According to r2SCAN, HgRuBa2O6 [Fm-3m] has a formation energy of -1.75 eV/atom.
At the r2SCAN level, NaNbO3 [P4mm] (+5.4% shear strain between [001] and [110]) shows an energy relative to the unstrained cell of 5.516 meV/atom and a shear stress of 3.011 GPa.
At the DD-RSH-CAM level, Al8C2S7O [Cm] (-0.75% biaxial strain parallel to (010)) shows a calculated smallest direct gap of 3.598 eV.
According to PBEsol, ordered Al0.5Ga0.5Te [P4/nmm] (-0.5% biaxial strain parallel to (001)) has an energy relative to the unstrained cell of 0.566 meV/atom and a mean in-plane stress, positive in tension of -0.710 GPa.
According to PET-OMat-S (machine-learned potential), ordered Al0.8Ga0.2As [I-4] has a shear modulus (Hill average) of 39.85 GPa, a Young's modulus (Hill average) of 99.30 GPa, a Poisson's ratio (Hill average) of 0.246, a Vickers hardness (empirical estimate) of 6.017 GPa, a longitudinal speed of sound in a polycrystal of 5.518 km/s and a transverse speed of sound in a polycrystal of 3.202 km/s.
According to MS2, V5RhGa2 [P-4m2] has a reflectance at 589 nm of 60.84 %, a refractive index at 589 nm of 3.374, an extinction coefficient at 589 nm of 3.916, a refractive index at 193 nm of 1.345 and an extinction coefficient at 193 nm of 2.173.
According to r2SCAN+D3(BJ), TiBr2Cl [Amm2] has a volume of 26.7 Å³/atom.
According to r2SCAN, ordered CdSn0.5Ge0.5P1.5As0.5 [Pc] has a formation energy of -0.11 eV/atom.
According to SG4, Al7P2As3Bi2 [R3m] (+1.6% biaxial strain in the (0001) plane) has a density of states within about 0.4 eV of the Fermi level of 0.091 states/eV per atom, an energy relative to the unstrained cell of 4.708 meV/atom and a mean in-plane stress, positive in tension of 1.970 GPa.
At the SevenNet-l3i5 (machine-learned potential) level, In3KP2Te2 [P-4m2] shows a formation energy of -0.45 eV/atom.
At the PBEsol level, Pt6CaB2 [P6/mmm] shows a formation energy of -0.54 eV/atom.
At the r2SCAN+rVV10 level, C8H12N4 [P-1] (under 0.5 GPa pressure) shows a calculated band gap of 3.30 eV.
According to HSE06+D3(BJ), SbAsTe3 [C2/m] has a volume of 28.3 Å³/atom.
At the SCAN level, Ca2SbI [P3m1] shows a formation energy of -1.42 eV/atom.
According to LDA, CoMgPI [Pmm2] has a density of states within about 0.2 eV of the Fermi level of 0.788 states/eV per atom, a mean Fermi velocity of 2.260 10⁵ m/s, a spin polarisation near the Fermi level of -49.75 % and a largest spin moment on one atom of 1.587 μB.
According to HSE06, Sn2MgO3 [Pmn21] (+1% biaxial strain in the (001) plane) has a calculated smallest direct gap of 2.185 eV, a hole mass (harmonic mean over directions) of 0.560 m_e and a median energy of the optical transitions of 4.925 eV.